Calculated properties

| formula | symmetry | system | method | remark | result | experimental value |
|---|---|---|---|---|---|---|
| Sc2Zr6SO | Fm-3m, No. 225 | - | SevenNet-0 (machine-learned potential) | - | V/N 20.4 A^3/atom | - |
| MgSiO3 post-perovskite | Cmcm | at 1.5 GPa | DFT (PBEsol) | - | calculated lowest direct bandgap 4.949 eV | MgSiO3 (enstatite, Pbca) at ambient pressure: band gap 8.8 eV (300 K, normal-incidence specular reflectance) |
| LuScO3 (lutetium scandium oxide) | R3m, No. 160 | - | DFT (PBEsol) | - | frequency of the lowest Γ-point optical mode (negative values denote imaginary frequencies) 117.1 cm⁻¹ | - |
| Mn5Ga2Ge | I-4m2 | -2% biaxial strain in the (001) plane | HSE06 hybrid DFT | not the ground state | calculated band gap 0.00 eV | - |
| WFeRu6 | P4/mmm | +1.12% shear strain between [001] and [110] | r2SCAN meta-GGA | not the ground state | total magnetic moment per atom 0.00 μB/atom | - |
| Sc3WHf3N8 (scandium tungsten hafnium nitride) | R-3m, No. 166 | - | MACE-MPA-0 (machine-learned potential) | - | V/N 11.9 A^3/atom | - |
| BiSbS4 | P1, No. 1 | P1 configuration, 50% heteroatomic pairs | PET-OMAD-S+D3(BJ) (machine-learned potential) | - | E_f -0.43 eV/atom | - |
| gamma′-Ni3Al | Pm-3m, No. 221 | - | HSE06 hybrid DFT | - | calculated band gap 0.00 eV | band gap 0 eV (Cu3Au type, a metal, no gap) |
| BaFe2SnO6 | P4/mmm | - | r2SCAN meta-GGA | - | ρ_calc 6.574 g cm⁻³; average nearest-neighbor distance 2.087 Å; a-axis lattice constant 3.893 Å; lattice parameter c 7.730 Å; average nearest-neighbor distance at the 6-coordinate Fe site 1.942 Å | - |
| Y-Ni-Ag compound Y3Ni2Ag3 | P-62m, No. 189 | under biaxial strain of -2% in the (0001) plane | r2SCAN meta-GGA | doubtful: the average over energy may be far from the value at the Fermi level itself, and can even change the other way | N(E) within ~0.2 eV of EF 0.653 states/eV per atom | - |
| hexagonal Pd2Si | - | uniaxially strained by +1.5% along [11-20] | DFT-LDA | - | N(E) within ~0.2 eV of EF 0.199 states/eV per atom; total energy per atom referenced to zero strain 1.007 meV atom⁻¹; uniaxial tensile stress (negative in compression) 1.532 GPa | - |
| Ruddlesden–Popper Sr3Ti2O7 | I4/mmm, No. 139 | under biaxial strain of +0.75% in the (100) plane | HSE06 hybrid DFT | - | calculated lowest direct bandgap 3.727 eV; total energy per atom referenced to zero strain 1.200 meV atom⁻¹; mean in-plane stress σ∥ (positive = tensile) 2.320 GPa | - |
| Pb2HgSe2Te | Cm, No. 8 | - | PET-MAD-S 1.6 (machine-learned potential) | - | frequency of the lowest Γ-point optical mode (negative values denote imaginary frequencies) 28.94 cm⁻¹ | - |
| Rb2KNb3O9 | P3m1 | at 6 GPa | HSE06 hybrid DFT | - | V/N 12.8 A^3/atom | - |
| β-cristobalite-type GeO2 | I-42d, No. 122 | - | HSE06+BSE | - | binding energy E_bind of the lowest momentum-direct exciton 1.325 eV; excitation energy of the lowest-lying bright excitonic state 4.644 eV; refractive index at λ = 589 nm from the Bethe–Salpeter equation 1.693 | GeO2 (quartz, P3121): refractive index 1.735 |
| Sr2OTe | P4/nmm, No. 129 | - | B3LYP | - | calculated lowest direct bandgap 3.343 eV; median photon energy of the optical transitions 7.035 eV | - |